[HSE] monoclinic TiVW4N6 in Pm, N-site S (site 4 of 6), on 1 of 12 sublattice sites: electronic density of states near the Fermi level (within about 0.4 eV) = 0.357 states/eV per atom
[HSE] SrAuP in I-4m2, neutral P vacancy, 30-atom cell: electronic density of states near the Fermi level (within about 0.4 eV) = 0.179 states/eV per atom
[HISS] rhombohedral NbW7 in R-3m: electronic density of states near the Fermi level (within about 0.4 eV) = 0.261 states/eV per atom
[r²SCAN] tetragonal BaCaIr2N2 in P-4m2, neutral Ir vacancy, supercell of 24 atoms: electronic density of states near the Fermi level (within about 0.4 eV) = 0.249 states/eV per atom
[r²SCAN] orthorhombic TaNbWAl9 in Fmm2: electronic density of states near the Fermi level (within about 0.4 eV) = 0.289 states/eV per atom
[r²SCAN] RhPtPdSn in Pmmm, neutral Pd-on-Pt antisite, 32-atom cell: electronic density of states near the Fermi level (within about 0.4 eV) = 0.755 states/eV per atom
[GGA-PBEsol] cubic VF3 (vanadium(III) fluoride) in Pm-3m: electronic density of states near the Fermi level (within about 0.4 eV) = 0.589 states/eV per atom, spin polarization near EF = 99.97 %, maximum spin magnetic moment on a single atom = 1.609 μ_B
[HISS] tetragonal Ta4Mo5 in I4/mmm, Ta-site Nb, on 1 of 12 sublattice sites: electronic density of states near the Fermi level (within about 0.4 eV) = 0.533 states/eV per atom
[LDA] hexagonal Zr2Se in P63/mmc, Se-site Cl, on 1 of 8 sublattice sites: electronic density of states near the Fermi level (within about 0.4 eV) = 0.702 states/eV per atom
[GGA-PBEsol] orthorhombic ordered Si0.5Sn0.5 in Fmmm: electronic density of states near the Fermi level (within about 0.4 eV) = 0.158 states/eV per atom
[r²SCAN] tetragonal Ta4N5 in I4/m, N-site Se (5-fold site), on 1 of 20 sublattice sites: electronic density of states near the Fermi level (within about 0.4 eV) = 0.188 states/eV per atom
[r2SCAN+rVV10] hexagonal Co11Cu3 in P-6m2: electronic density of states near the Fermi level (within about 0.4 eV) = 0.747 states/eV per atom, spin polarization near EF = -64.06 %, maximum spin magnetic moment on a single atom = 1.898 μ_B